Calculated properties

* Mn2Cm2O7 (Fd-3m): r2SCAN+U O 2p PDOS per atom integrated over occupied states 4.9, occupied O 2p band center relative to the Fermi level -3.77 eV
* Sc2NiGa8 intermetallic (P4/mmm): r2SCAN meta-GGA Sc 3d PDOS per atom integrated over occupied states 2.1, occupied Sc 3d band center relative to the Fermi level -2.45 eV, Ni 3d PDOS per atom integrated over occupied states 8.9, occupied Ni 3d band center relative to the Fermi level -2.76 eV, Ga 4s PDOS per atom integrated over occupied states 1.1, occupied Ga 4s band center relative to the Fermi level -6.77 eV
* cesium beryllium vanadium chloride CsBe2VCl8 (R-3): r2SCAN+U+rVV10 Cs 5p PDOS per atom integrated over occupied states 6.0, DOS-weighted average of E − E_VBM over occupied Cs 5p states -5.88 eV, V 3d PDOS per atom integrated over occupied states 3.4, DOS-weighted average of E − E_VBM over occupied V 3d states -1.89 eV, Cl 3p PDOS per atom integrated over occupied states 5.4, DOS-weighted average of E − E_VBM over occupied Cl 3p states -2.13 eV
* IrCs2I2Cl4 (I4/mmm): r2SCAN+rVV10 Cs 5p PDOS per atom integrated over occupied states 6.0, occupied Cs 5p band center relative to the Fermi level -7.09 eV, Ir 5d PDOS per atom integrated over occupied states 7.3, occupied Ir 5d band center relative to the Fermi level -2.70 eV, I 5p PDOS per atom integrated over occupied states 5.2, occupied I 5p band center relative to the Fermi level -1.55 eV
* ordered Hf0.5Ti1.5SnC (P3m1): r2SCAN meta-GGA Hf 5d PDOS per atom integrated over occupied states 3.1, Ti 3d PDOS per atom integrated over occupied states 2.8, occupied Ti 3d band center relative to the Fermi level -2.58 eV, Sn 5s PDOS per atom integrated over occupied states 1.4, occupied Sn 5s band center relative to the Fermi level -7.82 eV, Sn 5p PDOS per atom integrated over occupied states 2.8
* magnesium nickel phosphide MgNi2P (Pnma): r2SCAN meta-GGA Ni 3d PDOS per atom integrated over occupied states 8.9, occupied Ni 3d band center relative to the Fermi level -2.25 eV, P 3p PDOS per atom integrated over occupied states 4.1, occupied P 3p band center relative to the Fermi level -5.43 eV
* CrAg8 intermetallic (I4/mmm): r2SCAN meta-GGA Cr 3d PDOS per atom integrated over occupied states 5.0, occupied Cr 3d band center relative to the Fermi level -1.47 eV, Ag 4d PDOS per atom integrated over occupied states 9.9, occupied Ag 4d band center relative to the Fermi level -4.84 eV
* SiH3I (P2_1/c): r2SCAN+rVV10 Si 3p PDOS per atom integrated over occupied states 2.4, DOS-weighted average of E − E_VBM over occupied Si 3p states -2.89 eV, H 1s PDOS per atom integrated over occupied states 1.1, DOS-weighted average of E − E_VBM over occupied H 1s states -3.71 eV, I 5p PDOS per atom integrated over occupied states 5.2, DOS-weighted average of E − E_VBM over occupied I 5p states -0.97 eV
* CsMgMnBr5 (C2/c): r2SCAN+U+rVV10 Cs 5p PDOS per atom integrated over occupied states 6.0, DOS-weighted average of E − E_VBM over occupied Cs 5p states -6.35 eV, Mn 3d PDOS per atom integrated over occupied states 5.2, DOS-weighted average of E − E_VBM over occupied Mn 3d states -2.80 eV, Br 4p PDOS per atom integrated over occupied states 5.7, DOS-weighted average of E − E_VBM over occupied Br 4p states -1.36 eV
* cesium sodium copper chloride CsNa2CuCl4 (Cmcm): r2SCAN+rVV10 Cs 5p PDOS per atom integrated over occupied states 6.0, DOS-weighted average of E − E_VBM over occupied Cs 5p states -8.34 eV, Cu 3d PDOS per atom integrated over occupied states 9.9, DOS-weighted average of E − E_VBM over occupied Cu 3d states -0.59 eV, Cl 3p PDOS per atom integrated over occupied states 5.7, DOS-weighted average of E − E_VBM over occupied Cl 3p states -3.56 eV
* lanthanum gold aluminum germanide LaAu4Al8Ge (I4/mmm): r2SCAN meta-GGA La 5d PDOS per atom integrated over occupied states 2.2, occupied La 5d band center relative to the Fermi level -2.72 eV, La 4f PDOS per atom integrated over occupied states 0.2, occupied La 4f band center relative to the Fermi level -1.86 eV, Au 5d PDOS per atom integrated over occupied states 9.5, occupied Au 5d band center relative to the Fermi level -6.28 eV
* HfFeRuSn (F-43m): r2SCAN meta-GGA Hf 5d PDOS per atom integrated over occupied states 3.1, DOS-weighted average of E − E_VBM over occupied Hf 5d states -3.14 eV, Fe 3d PDOS per atom integrated over occupied states 7.0, DOS-weighted average of E − E_VBM over occupied Fe 3d states -1.85 eV, Ru 4d PDOS per atom integrated over occupied states 7.5, DOS-weighted average of E − E_VBM over occupied Ru 4d states -2.90 eV